Calculated properties

Crystal  System  Method  Result
α-alumina  F_O center, charge -1, atom: F with 2 Al at 1.73 to 1.91 Å and 2 O at 2.23 to 2.26 Å, part of the defect  r²SCAN  Bader charge of F (ground state) -0.97 e
hydroxylated monoclinic HfO2(-111) surface (2.3 terminal OH/nm², 2.3 bridging OH/nm²)  F atom (bonded to C, and to Hf of the surface) of intact adsorbed CF4, adsorbed at a surface density of 0.76 × 10¹⁴ per cm²  r2SCAN on r2SCAN+rVV10 geometries  Bader charge of F (ground state) -0.67 e; Bader charge of F (with the core hole, counting its charge) 0.05 e; adsorbate's gain of Bader electrons with the core hole (which overstates the charge transfer) 0.07